According to r2SCAN, tetragonal FeIr3 [I4/mmm] has a colour parameter L* of 86, a CIELAB a* of -1, a color parameter b* of -2 and a C* (CIELAB color) of 2.

According to r2SCAN, hexagonal Zr5CdPb3 [P63/mcm] has an average QTAIM charge of Zr of 1.08 e, an average QTAIM charge of Cd of -0.91 e and an average QTAIM charge of Pb of -1.49 e.

At the r2SCAN level, tetragonal Sc3Co2In [P4/mmm] shows a colour parameter L* of 74, a CIELAB a* of -2, a color parameter b* of -1 and a C* (CIELAB color) of 2.

At the r2SCAN level, Sc3PtSi3 [C2/m] shows a scandium 3d density of states at the Fermi energy per eV per scandium atom of 0.61, a platinum 5d density of states at the Fermi energy per eV per platinum atom of 0.20 and a silicon 3p density of states at the Fermi energy per eV per silicon atom of 0.19.

According to r2SCAN, Ta4SiP [P4/mcc] has an average interband contribution to Im(ε) in the 800–2500 nm range of 35.

At the r2SCAN level, tetragonal Sc3Os2Al [P4/mmm] shows an ε″ (interband, 0.5 eV) of 55, an ε″ (interband, 0.75 eV) of 37, an ε″ (interband, 1 eV) of 17, an ε″ (interband, 1.25 eV) of 7.9, an ε″ (interband, 1.5 eV) of 6.5 and an ε″ (interband, 2 eV) of 17.

According to r2SCAN, trigonal BiTiSbO6 [P-31c] has an effective mass of electrons in the (001) plane of 0.59 m0 and a me*[001] of 1.5 m0.

According to r²SCAN+rVV10, BaAg2SiTe2S2 [C2] has a principal component of the electric field gradient at the silver site of -11.3 ×10²¹ V/m², a silver electric field gradient (EFG) asymmetry parameter of 0.60, a principal component of the electric field gradient at the barium site of -3.58 ×10²¹ V/m², a barium electric field gradient (EFG) asymmetry parameter of 0.40, a size of the Ba NMR quadrupolar coupling CQ of 20.4 MHz and a frequency of the uppermost Ba NQR line of 10.5 MHz.